{"compound": "K2PbO3", "space_group": "Cmc21", "method": "r2SCAN meta-GGA", "electronic dielectric permittivity ε_el (r2SCAN meta-GGA)": 3.35}